DFT results

zincite (ZnO), Sb_Zn defect, charge +2, spin 1/2, about C3v symmetry, nucleus: Zn with 4 O at 1.93 to 2.09 Å, 3.35 Å from the atom with the most spin, mean of 3 alike by DD-PBE0 on HSE06 geometries (remark: this charge is never the stable one; the isotropic part lacks core polarization) → isotropic ⁶⁷Zn hyperfine coupling a 0.89 MHz, axial ⁶⁷Zn hyperfine coupling b (A∥ = a + 2b) 0.32 MHz
InGaZnO4 (indium gallium zinc oxide) in P2/m, nearest-neighbor N_O–Sn_Ga pair, Ga and Zn ordered in rows, charge +1, spin 1/2, on the O site with 2 Ga and 2 Zn at a mean 2.03 Å, about C1 symmetry, nucleus: Zn with 3 O at 1.95 to 1.99 Å and 1 N at 1.98 Å, 1.98 Å from the atom with the most spin by r²SCAN on HSE06 geometries (remark: the isotropic part lacks core polarization) → isotropic ⁶⁷Zn hyperfine coupling a -20.9 MHz, axial ⁶⁷Zn hyperfine coupling b (A∥ = a + 2b) -1.86 MHz